DFT results

At the DFT-r2SCAN level, tetragonal YAu4Al8Si in I4/mmm shows a colour parameter L* of 72, a CIELAB a* of 3, a color parameter b* of -2 and a C*_ab of 4. According to DFT-r2SCAN, orthorhombic Sr5LaZn6 in Cmmm has a spectral reflectance R(λ) at 450 nm of 55 %, a spectral reflectance R(λ) at 550 nm of 64 %, a spectral reflectance R(λ) at 633 nm of 61 % and a spectral reflectance R(λ) at 650 nm of 61 %.